DFT results

r2SCAN+SOC run on orthorhombic BiO₈Pb₂Sb (Cmmm) finished: hole-band spin splitting = 0.00 meV, VB spin-splitting coefficient α = 0.00 eV Å, SOC-induced conduction-band spin splitting = 0.00 meV, conduction band spin splitting parameter α_c = 0.00 eV Å
r2SCAN+SOC run on orthorhombic C₁₂H₈N₂O₄Zn (Fdd2) finished: hole-band spin splitting = 0.00 meV, SOC-induced conduction-band spin splitting = 0.00 meV
r2SCAN+SOC run on monoclinic Se (Cc) finished: hole-band spin splitting = 100 meV, VB spin-splitting coefficient α = 0.63 eV Å, SOC-induced conduction-band spin splitting = 28 meV
r2SCAN+SOC run on MgAl2Si6O16 (P1) finished: hole-band spin splitting = 0.00 meV, SOC-induced conduction-band spin splitting = 0.00 meV
r2SCAN+SOC run on monoclinic CaO₆Pb₂U (P2₁/c) finished: hole-band spin splitting = 0.00 meV, VB spin-splitting coefficient α = 0.00 eV Å, SOC-induced conduction-band spin splitting = 0.00 meV, conduction band spin splitting parameter α_c = 0.00 eV Å
r2SCAN+SOC run on monoclinic RbH₂PO₄·H₂O (P2₁/c) finished: hole-band spin splitting = 0.00 meV, VB spin-splitting coefficient α = 0.00 eV Å, SOC-induced conduction-band spin splitting = 0.00 meV, conduction band spin splitting parameter α_c = 0.00 eV Å
r2SCAN+SOC run on monoclinic GeHgO₈P₂ (C2/m) finished: hole-band spin splitting = 0.00 meV, VB spin-splitting coefficient α = 0.00 eV Å, SOC-induced conduction-band spin splitting = 0.00 meV, conduction band spin splitting parameter α_c = 0.00 eV Å
r2SCAN+SOC run on wolframite-type GaO₄Ta (P2/c) finished: hole-band spin splitting = 0.00 meV, VB spin-splitting coefficient α = 0.00 eV Å, SOC-induced conduction-band spin splitting = 0.00 meV, conduction band spin splitting parameter α_c = 0.00 eV Å
r2SCAN+SOC run on orthorhombic Na₂O₈PWY (Ibca) finished: hole-band spin splitting = 0.00 meV, VB spin-splitting coefficient α = 0.00 eV Å, SOC-induced conduction-band spin splitting = 0.00 meV, conduction band spin splitting parameter α_c = 0.00 eV Å
r2SCAN+SOC run on Al(H2PO2)3 (C2/c) finished: hole-band spin splitting = 0.00 meV, VB spin-splitting coefficient α = 0.00 eV Å, SOC-induced conduction-band spin splitting = 0.00 meV, conduction band spin splitting parameter α_c = 0.00 eV Å
r2SCAN+SOC run on Rb2AgAsCl6 (Fm-3m) finished: hole-band spin splitting = 0.00 meV, VB spin-splitting coefficient α = 0.00 eV Å, SOC-induced conduction-band spin splitting = 0.00 meV, conduction band spin splitting parameter α_c = 0.00 eV Å
r2SCAN+SOC run on trigonal Cl₆NaPtRb (P312) finished: hole-band spin splitting = 78 meV, SOC-induced conduction-band spin splitting = 7 meV
r2SCAN+SOC run on rhombohedral O₃PbZr (R3̄c) finished: hole-band spin splitting = 0.00 meV, VB spin-splitting coefficient α = 0.00 eV Å, SOC-induced conduction-band spin splitting = 0.00 meV, conduction band spin splitting parameter α_c = 0.00 eV Å
r2SCAN+SOC run on monoclinic Rb₄S₁₃Tc₆ (C2/c) finished: hole-band spin splitting = 0.00 meV, VB spin-splitting coefficient α = 0.00 eV Å, SOC-induced conduction-band spin splitting = 0.00 meV, conduction band spin splitting parameter α_c = 0.00 eV Å
r2SCAN+SOC run on triclinic C₁₂H₁₄N₆Ni (P1̄) finished: hole-band spin splitting = 0.00 meV, VB spin-splitting coefficient α = 0.00 eV Å, SOC-induced conduction-band spin splitting = 0.00 meV, conduction band spin splitting parameter α_c = 0.00 eV Å
r2SCAN+SOC run on orthorhombic F₈Rb₂U (Imm2) finished: hole-band spin splitting = 15 meV, VB spin-splitting coefficient α = 0.09 eV Å, SOC-induced conduction-band spin splitting = 10 meV